compound  symmetry  functional  result
tetragonal IrAsO4  I41md  r²SCAN  average partial charge on iridium by Bader partitioning 1.66 e; average partial charge on arsenic by Bader partitioning 2.66 e; average partial charge on oxygen by Bader partitioning -1.08 e
Ta6NiRh5  Immm  r²SCAN  plasma frequency 6.08 eV; rms band velocity at the Fermi level 5.52 ×10⁵ m/s; ρλ 7.79 ×10⁻¹⁶ Ω m²; lowest plasma frequency ω_p 5.85 eV; maximum plasma energy ħω_p 6.21 eV; resistivity–mean free path product along the best axis 7.17 ×10⁻¹⁶ Ω m²
cubic ZnIrCoHf  F-43m  r²SCAN  plasma frequency 2.96 eV; rms band velocity at the Fermi level 3.76 ×10⁵ m/s; ρλ 22.5 ×10⁻¹⁶ Ω m²
tetragonal Ir3NiMg2Ge4  P-4m2  r²SCAN  Im ε_inter at ħω = 3 eV 9.3; Im ε_inter at ħω = 5 eV 6.3